crystal  space group  case  functional  remark  result
Zn2Cd5Se7  R3m  biaxially strained by +1.5% in the (0001) plane  SevenNet-0 (machine-learned potential)  -  energy relative to the unstrained cell 2.962 meV/atom; mean in-plane stress, positive in tension 1.112 GPa
Pb2ZrSnO6  Pmm2  +1% biaxial strain in the (001) plane  WC  -  energy relative to the unstrained cell 2.382 meV/atom; mean in-plane stress, positive in tension 2.645 GPa
CrPt  P4/mmm  -3% uniaxial strain along [001], other dimensions held  PET-OMat-S (machine-learned potential)  -  energy relative to the unstrained cell 14.62 meV/atom; uniaxial stress, positive in tension -12.23 GPa
W2S2SeTe  P3m1  biaxially strained by -1% in the (0001) plane  r²SCAN+D3(BJ)  -  energy relative to the unstrained cell 3.327 meV/atom; mean in-plane stress, positive in tension -2.611 GPa
Tl2SeCl4Br2  I4/mmm  biaxially strained by +3% in the (001) plane  PET-OMat-S (machine-learned potential)  -  energy relative to the unstrained cell 2.806 meV/atom; mean in-plane stress, positive in tension 0.458 GPa
Cr4BC  I422  +1.6% (001) biaxial strain, out-of-plane dimension fixed  r2SCAN meta-GGA  doubtful  energy relative to the unstrained cell 10.89 meV/atom
TiBaS4  C2/c  biaxially strained by +2% in the (100) plane  r2SCAN meta-GGA  -  energy relative to the unstrained cell 5.009 meV/atom; mean in-plane stress, positive in tension 1.487 GPa
Mo2TaB2  P4/mbm  biaxially strained by +1.6% in the (001) plane  r2SCAN meta-GGA  doubtful  energy relative to the unstrained cell 11.51 meV/atom
MnLi2SiSe4  I-42m  biaxially strained by +2.25% in the (001) plane  PET-OMat-S (machine-learned potential)  -  energy relative to the unstrained cell 4.488 meV/atom; mean in-plane stress, positive in tension 1.341 GPa
W2TiMoS8  P3m1  +1.6% biaxial strain in the (0001) plane, other dimensions held  BEEF-vdW  -  energy relative to the unstrained cell 6.964 meV/atom; mean in-plane stress, positive in tension 3.599 GPa
FeSbO4  I41md  -1.2% biaxial strain in the (001) plane  PET-OMat-S (machine-learned potential)  -  energy relative to the unstrained cell 3.018 meV/atom; mean in-plane stress, positive in tension -3.608 GPa
NiCo3Zr4Si4  I-42m  biaxially strained by +0.5% in the (001) plane  SevenNet-0 (machine-learned potential)  -  energy relative to the unstrained cell 0.629 meV/atom; mean in-plane stress, positive in tension 1.223 GPa
Zn3STe2  P3m1  -0.5% uniaxial strain along [1-100]  SevenNet-0+D3(BJ) (machine-learned potential)  -  energy relative to the unstrained cell 0.071 meV/atom; uniaxial stress, positive in tension -0.183 GPa
Ru3PtAl4  R-3m  +1.5% biaxial strain in the (0001) plane  r2SCAN meta-GGA  doubtful  energy relative to the unstrained cell 7.867 meV/atom
ordered NaSe0.5S0.5  P6_3mc  biaxially strained by -1.6% in the (10-10) plane  DFT-LDA  -  energy relative to the unstrained cell 2.286 meV/atom; mean in-plane stress, positive in tension -0.878 GPa
rhombohedral Sb2Te3  -  +3.6% shear deformation between [11-20] and [1-100]  PET-OMat-S+D3(BJ) (machine-learned potential)  -  energy relative to the unstrained cell 2.748 meV/atom; shear stress 0.752 GPa
MgSiO3 post-perovskite  Cmcm  +2.4% [100] uniaxial strain  r²SCAN+D3(BJ)  -  energy relative to the unstrained cell 8.294 meV/atom; uniaxial stress, positive in tension 13.99 GPa
TaTi3C3  Cmcm  +1.6% (010) biaxial strain, out-of-plane dimension fixed  PET-MAD-S 1.6 (machine-learned potential)  -  energy relative to the unstrained cell 8.620 meV/atom; mean in-plane stress, positive in tension 7.199 GPa
NbBiO4  C2/c  biaxially strained by -0.75% in the (010) plane  DFT (PBEsol)  -  energy relative to the unstrained cell 1.445 meV/atom; mean in-plane stress, positive in tension -2.230 GPa
Al6C3N2  R-3m  +1% uniaxial strain along [1-100], other dimensions held  MACE-MPA-0 (machine-learned potential)  -  energy relative to the unstrained cell 1.184 meV/atom; uniaxial stress, positive in tension 3.251 GPa
Sc2GaN3  Cmcm  biaxially strained by -1.5% in the (100) plane  PET-OMAD-S+D3(BJ) (machine-learned potential)  -  energy relative to the unstrained cell 4.464 meV/atom; mean in-plane stress, positive in tension -3.940 GPa
In2ZnGeO6  R3  -2.4% strain along [0001], no Poisson relaxation  MACE-MPA-0+D3(BJ) (machine-learned potential)  -  energy relative to the unstrained cell 4.201 meV/atom; uniaxial stress, positive in tension -5.010 GPa
MnMoWV  P4_2/mmc  +0.5% [001] uniaxial strain  MACE-MPA-0 (machine-learned potential)  -  energy relative to the unstrained cell 0.379 meV/atom; uniaxial stress, positive in tension 1.694 GPa
CdAg2AuSc4  R-3m  +2% [0001] uniaxial strain  PET-OMat-S (machine-learned potential)  -  energy relative to the unstrained cell 2.843 meV/atom; uniaxial stress, positive in tension 2.157 GPa